First-principles data

## TaS₂(0001) (P6₃/mmc) on MgAu(110) (Pm-3m), fit 3
r2SCAN+rVV10 results
work of interfacial separation: 1.38 J/m2
shortest nearest-neighbour distance across the interface: 2.46 angstrom
contact potential across the interface: 1.85 eV

## NbW9 (P-1), (12-2) surface
r2SCAN meta-GGA results
electron work function: 4.8 eV

## cubic Mg₈TeS₇ (F-43m)
r2SCAN meta-GGA results
in-plane strain for the best simple symmetry-conserving match to (001)-oriented GaAs: 1.7 %

## LaZn(100) (Pm-3m) on Ga₂O₃(100) (C2/m)
r2SCAN+rVV10 results
remark: this method failed a lab check: work of separation
work of interfacial separation: 1.86 J/m2

## Ag(111) on Sc2Si2O7(111) (thortveitite structure)
r2SCAN+rVV10 results
equilibrium interface separation d_eq: 2.33 angstrom

## Cr(110) on TiO2(110) (rutile structure)
r2SCAN+rVV10 results
equilibrium interface separation d_eq: 1.20 angstrom

## BaNb₂O₆(010) (C222₁)/AgAuF₄(110) (I4/mcm) interface
r2SCAN+rVV10 with HSE06 band edges results
valence-band edge of the film above that of the substrate: -0.244 eV
conduction-band edge of the film above that of the substrate: 1.80 eV

## cubic Th₈O (Fm-3m)
r2SCAN meta-GGA results
volume: 29 Å^3/atom

## AlGaN (Al content 12.5%)–InGaN (In content 25%) heterointerface, pseudomorphic on GaN(0001)
HSE06 + SOC results
remark: this method failed a lab check: barrier for holes
valence-band edge of the first layer above that of the second layer: -0.369 eV

## Si(110) contacted by Nb
r2SCAN meta-GGA results
γ_int: -0.142 J/m2

## orthorhombic Al₂Si₈C₉O (Pmc2₁)
r2SCAN+rVV10 results
B_0: 216 GPa

## Fm-3m LiCl(100) on P-6m2 InSe(0001)
r2SCAN+rVV10 results
work of interfacial separation: 0.232 J/m2
shortest nearest-neighbour distance across the interface: 3.22 angstrom
interfacial dipole energy: -0.0644 eV

## orthorhombic YKC₃ (Pmmn)
r2SCAN meta-GGA results
B_0: 50 GPa

## orthorhombic Nb₂PS (Imm2)
r2SCAN meta-GGA results
calculated E_g: 0.0 eV

## monoclinic W₄Ta(001) (C2/m)
r2SCAN meta-GGA results
surface energy σ: 3.6 J/m2

## Pm-3m BaSnO3(110) on Cmc21 Sr2Nb2O7(010)
r2SCAN+rVV10 results
work of interfacial separation: 1.13 J/m2
shortest nearest-neighbour distance across the interface: 2.40 angstrom
interfacial dipole energy: 0.0836 eV

## Ta(110)/BaO-terminated BaZrO₃(001) stack
r2SCAN+rVV10 results
remark: this method failed a lab check: a work of adhesion's change between two substrates
work of separation (WoS): 1.08 J/m2
W_ad (capped at 2γ_metal): 1.08 J/m2
contact angle θ: 128 °

## MoO₃(100) (Pnma)/Ga₂AsP(100) (P-4m2) [zincblende (110)] interface
r2SCAN+rVV10 with HSE06 band edges results
valence-band edge of the film above that of the substrate: -2.97 eV
conduction-band edge of the film above that of the substrate: -1.53 eV

## PtSb/amorphous HfO₂
r2SCAN meta-GGA results
remark: a learned potential made the glass; this method failed a lab check: effective work function on HfO₂
effective work function of the metal on the dielectric: 4.76 eV

## P-3m1 MgCl2(0001) on P42/mmc PtS(110), fit 2
r2SCAN+rVV10 with HSE06 band edges results
valence-band edge of the film above that of the substrate: -2.87 eV
conduction-band edge of the film above that of the substrate: 2.56 eV

## LaB₆(111) (Pm-3m) on Se(10-10) (P3₁21)
r2SCAN+rVV10 results
shortest nearest-neighbour distance across the interface: 2.06 angstrom
interfacial dipole energy: -1.25 eV

## Fd-3m PrMg2(111) on Pmc21 AlGaN2(010) [wurtzite (10-10)]
r2SCAN+rVV10 with HSE06 band edges results
remark: this method failed a lab check: a barrier's change between two metals on one substrate; 4f levels left out
φ_Bn: 1.51 eV
φ_Bp: 2.88 eV

## Cmcm InVO4(010) on P-3m1 AgScSe2(10-10)
r2SCAN+rVV10 with HSE06 band edges results
valence-band edge of the film above that of the substrate: -2.78 eV
conduction-band edge of the film above that of the substrate: 0.518 eV

## ErAs(100) (Fm-3m) on NaBr(100) (Fm-3m)
r2SCAN+rVV10 results
shortest nearest-neighbour distance across the interface: 2.91 angstrom
interfacial dipole energy: 1.21 eV

## tetragonal Ir₃MgEr₂(103) (P4/mmm)
r2SCAN meta-GGA results
electron work function: 3.9 eV

## SiO₂(001) (P4₁2₁2)/InSe(0001) (P6₃/mmc) interface
r2SCAN+rVV10 with HSE06 band edges results
valence-band edge of the film above that of the substrate: -3.17 eV
conduction-band edge of the film above that of the substrate: 3.27 eV

## tetragonal ZrHf₇O₁₆ (I-4m2)
r2SCAN meta-GGA results
B_0: 200 GPa

## monoclinic AlNa₂Si₃ON₅ (Pc)
r2SCAN meta-GGA results
B_0: 176 GPa

## trigonal Cd₃Sr₅Sb₃F₇ (P3)
derived from HSE06 and from an estimate of the branch point (r2SCAN+rVV10) results
shifted branch point energy E_BP measured from the valence band edge: -0.43 eV

## Pa-3 PdAs2(100) on Pm-3m BaSnO3(100)
r2SCAN+rVV10 results
remark: this method failed a lab check: work of separation
work of interfacial separation: 1.31 J/m2

## TiC(100) (Fm-3m) on Bi(0001) (R-3m)
r2SCAN+rVV10 results
work of interfacial separation: 0.637 J/m2
shortest nearest-neighbour distance across the interface: 2.53 angstrom
contact potential across the interface: 0.532 eV

## amorphous SiO2/HfO2 with an oxide layer of Pr
r2SCAN meta-GGA results
remark: a learned potential made the glass
threshold voltage shift: -0.682 V
Δt (thickness added to the stack): 2.85 angstrom
formation energy per cation from the crystalline oxide: -0.422 eV